DFT results

| compound | symmetry | case | functional | remark | result |
|---|---|---|---|---|---|
| double perovskite Sr2LiReO6 | #225 | - | LDA | - | electron effective mass m* 0.82 m_0 |
| SnGe3 | #156 | point defect P_Ge (next to 1 Ge and 3 Sn), on 1 of 27 sublattice sites | r2SCAN | doubtful: it includes the strain energy of another functional's geometry | substitution energy 0.14 eV |
| SnSi3Ge4 | #42 | - | AM05 | - | computed energy band gap 0.00 eV |
| rock-salt MgS | Fm-3m | neutral Cu interstitial, 32-atom cell | PBEsol | - | maximum displacement of a host atom from its unrelaxed position 0.285 Å |
| SnPbPt2S3Se5 | - | two-dimensional (2D) nanosheet | PBEsol | doubtful: it includes the strain energy of another functional's geometry | alloy formation energy referenced to the corresponding Sn2Pt2S3Se5 and Pb2Pt2S3Se5 sheets 2.047 meV atom⁻¹ |
| YNi2B2C | I4/mmm | (100) surface, 3.5 Å film | PBEsol | - | electron work function 4.39 eV |
| TaCu | R-3m | (11-20) surface, 9.7 Å film | PBEsol | doubtful | density of states within about 0.2 eV of the Fermi energy 0.754 states/eV per atom |
| K2HCl(11-20) surface | #166 | slab thickness = 8.6 Å | r2SCAN | - | ionization potential 4.18 eV |
| SrMgCuSb2(11-20) surface | #156 | slab thickness = 8.9 Å | PBE+D3 | - | electron work function 3.42 eV |
| CdI2-type hafnium(IV) sulfide | - | two-dimensional (2D) nanosheet, 3L | optB88-vdW | - | direction-averaged hole mass mh (harmonic mean) 0.283 m_0 |
| Ge3ZnO4 | #25 | - | rVV10 | - | formation energy from the elements -1.19 eV atom⁻¹ |
| TiVO4(100) surface | #65 | slab thickness = 9.6 Å | LDA | doubtful: differences from other cells or methods may come from unequal k-meshes, smearings or other settings | largest atomic spin magnetic moment 0.688 μ_B |
| VWGe2Si2 | Cmmm | (010) surface, 4.0 Å film | PBE | - | density of states within about 0.2 eV of the Fermi energy 1.248 states/eV per atom |
| pyrite-type magnesium difluoride(001) surface | - | slab thickness = 10.0 Å | PBE | - | E_surf 0.73 J/m^2 |
| Ge2SiN4 | #160 | point defect Vac_Si^{0} (4-fold site), cell size N_atoms = 28 | HSEsol | - | computed largest eigenvalue gap in the neighborhood of the Fermi level 2.146 eV; computed energy separation between the highest filled and lowest empty states 0.000 eV |
| ScGaO3 | #161 | - | r2SCAN | - | mean high-frequency relative permittivity 4.274; orientationally averaged refractive index in the long-wavelength limit 2.067; birefringence (ne − no) -0.048 |
| MgZnHg6SeSTe6 | #160 | - | PBEsol | - | ρ 7.152 g cm⁻³; average nearest-neighbour interatomic distance 2.637 Å; cell length a 8.921 Å; cell length c 21.93 Å; nearest-neighbor distance averaged over Zn atoms 2.350 Å; nearest-neighbor distance averaged over Mg atoms 2.534 Å |
| SnPtS4 | #10 | two-dimensional (2D) nanosheet, 2L | HSE06 | - | ionization potential 6.72 eV |
| AlInN2 | #115 | - | PBEsol | - | V/N 12.8 Å^3/atom |
| Si2CO2 | #119 | two-dimensional (2D) nanosheet, 2L | r2SCAN+rVV10 | - | computed direct gap Eg,dir 3.256 eV |
| La5Sb3 | #193 | point defect Zr_La (8-fold site), on 1 of 20 sublattice sites | LDA | - | density of states within about 0.4 eV of the Fermi energy 1.018 states/eV per atom |
| CoSbS | P213 | (001) surface, 11.5 Å film | LDA | - | conduction band minimum below the vacuum level 4.69 eV |
| RhCo2 | #164 | - | PBEsol | - | density of states within about 0.2 eV of the Fermi energy 1.049 states/eV per atom; spin polarization around the Fermi energy -6.71 %; largest atomic spin magnetic moment 1.706 μ_B |
| GaCo | - | film with its surfaces parallel to the (110) planes, around 12 Å in thickness | LDA | - | electron work function 5.12 eV |